First-principles data

DFT (PBEsol) predicts that In4PAs3 (space group C2/m) has a bulk modulus of 74 GPa.